* low quartz (silica), C-for-Si substitution (C(Si)), charge -1, spin 1/2, about C1 symmetry, nucleus: O with 1 C at 1.36 Å and 1 Si at 1.63 Å, 1.36 Å from the atom with the most spin, the higher in isotropic coupling's size of 2 such: hybrid DFT (HSE06) (remark: this charge is never the stable one) net p spin on the atom (in its PAW sphere) 0.061 electrons